Computed values

NbIr3Al2 (P4/mmm) / SG4 (remark: without LO-TO splitting) / top zone-centre optical mode 409 cm⁻¹
TlUF₆ (#148) / r2SCAN (remark: doubtful; without LO-TO splitting) / top zone-centre optical mode 591 cm⁻¹
ferruccite (sodium fluoroborate), uniaxial [001] strain of +2.4%, laterally clamped / PBEsol (remark: without LO-TO splitting) / top zone-centre optical mode 1088 cm⁻¹
C₁₂H₁₄MnN₄O₁₄ (#2) / rVV10 (remark: without LO-TO splitting) / top zone-centre optical mode 3523 cm⁻¹
Sc₂Cu₉Ga (#123) / PBEsol (remark: without LO-TO splitting) / top zone-centre optical mode 260 cm⁻¹
ZrV₂C (#63) / MACE-MPA-0 (machine-learned potential) (remark: without LO-TO splitting) / top zone-centre optical mode 415 cm⁻¹
ScPd₅Al₄ (#123) / PET-OMat-S (machine-learned potential) (remark: without LO-TO splitting) / top zone-centre optical mode 305 cm⁻¹
Cs₂UO₂I₄ (#12) / MACE-MPA-0 (machine-learned potential) (remark: without LO-TO splitting) / top zone-centre optical mode 900 cm⁻¹
La2MnIr3As4 (P-4m2) / SevenNet-0 (machine-learned potential) (remark: without LO-TO splitting) / top zone-centre optical mode 194 cm⁻¹
Pd₂S₃ (#166) / optB88-vdW (remark: without LO-TO splitting) / top zone-centre optical mode 293 cm⁻¹
In5Ga3Bi8 (C2/m) / PBEsol (remark: without LO-TO splitting) / top zone-centre optical mode 138 cm⁻¹
Tl₂PdF₃Cl (#38) / PBEsol (remark: without LO-TO splitting) / top zone-centre optical mode 490 cm⁻¹
MnNi₈Pt₂Pd (#38) / MACE-MPA-0 (machine-learned potential) (remark: without LO-TO splitting) / top zone-centre optical mode 245 cm⁻¹
Co₃Cu₂ (#166) / MACE-MPA-0 (machine-learned potential) (remark: without LO-TO splitting) / top zone-centre optical mode 224 cm⁻¹
Be₂HgZn₂Se₅ (#160) / SevenNet-l3i5 (machine-learned potential) (remark: without LO-TO splitting) / top zone-centre optical mode 514 cm⁻¹
SrAg₂SiTe₃Se (#1) / MACE-MPA-0+D3(BJ) (machine-learned potential) (remark: without LO-TO splitting) / top zone-centre optical mode 366 cm⁻¹